Calculated properties

α-cristobalite SiO2(101) with 4.9 single silanols per nm², reaction O-In(NMe2)2* + NH3 → O-In(NH2)(NMe2)* + HNMe2 (co-reactant's ligand exchange; following O-H* + In(NMe2)3 → O-In(NMe2)2* + HNMe2; the grafted In is bonded to one O and one OH of the surface), 1.63 nm² cell; rev-vdW-DF2//r2SCAN+rVV10 (remark: not checked against measurements; the starting surface has a lower form); energy of adsorption of the unreacted species (exothermic taken as negative): -0.76 eV; reaction energy after byproduct desorption, relative to the separated reactants: 0.67 eV; overall reaction energy at the most favourable site found (isolated reactants → isolated products): 0.01 eV; ΔE_rxn from separated reactants to products still adsorbed on the surface: -0.53 eV; energy required to desorb the gaseous product: 1.19 eV
clean germanium (111) surface with a 2×2 array of adatoms, reaction SiHCl3(g) → SiCl3* + H* (dissociative adsorption; SiCl3 goes to the Ge rest atom and H to the Ge adatom) at an adatom and the nearest rest atom (bare Ge and bare Ge), 1.66 nm² surface cell; RPBE//r2SCAN+rVV10 (remark: not checked against measurements); precursor-state adsorption energy before reaction (negative = bound): 0.21 eV; reaction energy from separated reactants to product: 0.78 eV; ΔE_rxn from the separated reactants to the product, at the most favourable site found: -0.34 eV